Calculated properties

Crystal & Space group & Method & Mixing energy relative to Ga₄P₃As and Al₄P₃As in the Amm2 structure [meV atom⁻¹] \\
\hline
Ga₂Al₂P₃As & Amm2 & PET-OMat-S (machine-learned potential) & 1.343 \\